[the learned potential PET-MAD, at its own relaxed structure and not DFT's] tetragonal CaCuSbF (P4/nmm): volume after relaxation with a machine learning potential = 18.73 Å^3/atom, MLFF-predicted E_form after MLFF relaxation = -1.845 eV per atom, ΔE_MLIP vs. competing phases (all phases MLIP-relaxed) = 49 meV per atom
[the learned potential PET-MAD, at its own relaxed structure and not DFT's] trigonal KSn2 (P-3m1): volume after relaxation with a machine learning potential = 36.16 Å^3/atom, MLFF-predicted E_form after MLFF relaxation = -0.266 eV per atom, ΔE_MLIP vs. competing phases (all phases MLIP-relaxed) = 36 meV per atom
[the learned potential PET-MAD, at its own relaxed structure and not DFT's] trigonal Li2Ga2F (P-3m1): volume after relaxation with a machine learning potential = 13.33 Å^3/atom, MLFF-predicted E_form after MLFF relaxation = -1.322 eV per atom, ΔE_MLIP vs. competing phases (all phases MLIP-relaxed) = 130 meV per atom
[the learned potential PET-MAD, at its own relaxed structure and not DFT's] tetragonal BaPd2As4 (I4/mmm): volume after relaxation with a machine learning potential = 23.74 Å^3/atom, MLFF-predicted E_form after MLFF relaxation = -0.561 eV per atom, ΔE_MLIP vs. competing phases (all phases MLIP-relaxed) = 121 meV per atom
[the learned potential PET-MAD, at its own relaxed structure and not DFT's] tetragonal Sc2Ti2ON3 (P4/mmm): volume after relaxation with a machine learning potential = 10.33 Å^3/atom, MLFF-predicted E_form after MLFF relaxation = -2.305 eV per atom, ΔE_MLIP vs. competing phases (all phases MLIP-relaxed) = 114 meV per atom
[the learned potential PET-MAD, at its own relaxed structure and not DFT's] rhombohedral CaLa3Zn4Te2 (R-3m): volume after relaxation with a machine learning potential = 27.08 Å^3/atom, MLFF-predicted E_form after MLFF relaxation = -0.989 eV per atom, ΔE_MLIP vs. competing phases (all phases MLIP-relaxed) = 18 meV per atom
[the learned potential PET-MAD, at its own relaxed structure and not DFT's] Zr2MoAu (P4/mmm): volume after relaxation with a machine learning potential = 19.32 Å^3/atom, MLFF-predicted E_form after MLFF relaxation = -0.403 eV per atom, ΔE_MLIP vs. competing phases (all phases MLIP-relaxed) = -24 meV per atom
[the learned potential PET-MAD, at its own relaxed structure and not DFT's] monoclinic ScIn2GaO6 (Cm): volume after relaxation with a machine learning potential = 12.90 Å^3/atom, MLFF-predicted E_form after MLFF relaxation = -2.323 eV per atom, ΔE_MLIP vs. competing phases (all phases MLIP-relaxed) = 98 meV per atom
[the learned potential PET-MAD, at its own relaxed structure and not DFT's] rhombohedral Tl2Ga2Te3 (R-3m): volume after relaxation with a machine learning potential = 34.47 Å^3/atom, MLFF-predicted E_form after MLFF relaxation = -0.373 eV per atom, ΔE_MLIP vs. competing phases (all phases MLIP-relaxed) = 58 meV per atom
[the learned potential PET-MAD, at its own relaxed structure and not DFT's] Li5Tl2In7O2 (P3m1): volume after relaxation with a machine learning potential = 19.25 Å^3/atom, MLFF-predicted E_form after MLFF relaxation = -0.720 eV per atom, ΔE_MLIP vs. competing phases (all phases MLIP-relaxed) = 84 meV per atom
[the learned potential PET-MAD, at its own relaxed structure and not DFT's] tetragonal BaAc2Bi4Te2 (P4mm): volume after relaxation with a machine learning potential = 37.84 Å^3/atom, MLFF-predicted E_form after MLFF relaxation = -1.158 eV per atom, ΔE_MLIP vs. competing phases (all phases MLIP-relaxed) = 55 meV per atom
[the learned potential PET-MAD, at its own relaxed structure and not DFT's] tetragonal SrMgAs (I4/mmm): volume after relaxation with a machine learning potential = 25.15 Å^3/atom, MLFF-predicted E_form after MLFF relaxation = -0.965 eV per atom, ΔE_MLIP vs. competing phases (all phases MLIP-relaxed) = 106 meV per atom
[the learned potential PET-MAD, at its own relaxed structure and not DFT's] LaSnSi (Cmcm): volume after relaxation with a machine learning potential = 26.84 Å^3/atom, MLFF-predicted E_form after MLFF relaxation = -0.678 eV per atom, ΔE_MLIP vs. competing phases (all phases MLIP-relaxed) = 50 meV per atom
[the learned potential PET-MAD, at its own relaxed structure and not DFT's] K2NaBF6 (I-42m): volume after relaxation with a machine learning potential = 14.97 Å^3/atom, MLFF-predicted E_form after MLFF relaxation = -3.089 eV per atom, ΔE_MLIP vs. competing phases (all phases MLIP-relaxed) = 59 meV per atom
[the learned potential PET-MAD, at its own relaxed structure and not DFT's] hexagonal Ca3RuIr2Sn3 (P-62m): volume after relaxation with a machine learning potential = 21.43 Å^3/atom, MLFF-predicted E_form after MLFF relaxation = -0.525 eV per atom, ΔE_MLIP vs. competing phases (all phases MLIP-relaxed) = 88 meV per atom
[the learned potential PET-MAD, at its own relaxed structure and not DFT's] cubic Rh3InN (Pm-3m): volume after relaxation with a machine learning potential = 13.56 Å^3/atom, MLFF-predicted E_form after MLFF relaxation = -0.179 eV per atom, ΔE_MLIP vs. competing phases (all phases MLIP-relaxed) = 33 meV per atom